DFT results

With BEEF-vdW, we obtain for ZrIrCoAl (F-43m) an average volume per atom of 15.3 Å3/atom.
With HSE06, we obtain for ZrNbGe₂Sb₂ (P4mm) an average volume per atom of 19.8 Å3/atom.
Calculations on VMoNbS₆ (Cm) (+2% (001) biaxial strain) with LDA yield an average volume per atom of 17.3 Å3/atom.
Calculations on GaAl2BN4 (I-4) with PET-MAD-S 1.6 (machine-learned potential) yield an average volume per atom of 9.3 Å3/atom.
With PET-OMat-S (machine-learned potential), we obtain for CdGeAsSb (Cc) an average volume per atom of 29.5 Å3/atom.
With vdW-DF3-opt1, we obtain for Mg₂Hf₂Zr (I4/mmm) an average volume per atom of 21.7 Å3/atom.
Calculations on TiIrGe (F-43m) with HSE06 yield an average volume per atom of 17.2 Å3/atom.
With r2SCAN, we obtain for Al₄N₃P (P3m1) an average volume per atom of 12.5 Å3/atom.